hexagonal Cu6Hf2Mg (No. 191) by r2SCAN → average QTAIM charge of Mg 1.58 e, average QTAIM charge of Hf 1.39 e, average QTAIM charge of Cu -0.73 e
rhombohedral GaZnNi2Sc4 (No. 166) by r2SCAN → average QTAIM charge of Sc 1.48 e, average QTAIM charge of Ni -1.59 e, average QTAIM charge of Zn -1.28 e, average QTAIM charge of Ga -1.46 e
cubic Sn4Ir4La3 (No. 217) by r2SCAN → average QTAIM charge of La 1.41 e, average QTAIM charge of Ir -1.19 e, average QTAIM charge of Sn 0.14 e
triclinic Tl2B4O5(OH)4·H2O (No. 2) by r2SCAN → average QTAIM charge of Tl 0.84 e, average QTAIM charge of H 0.62 e, average QTAIM charge of B 2.42 e, average QTAIM charge of O -1.51 e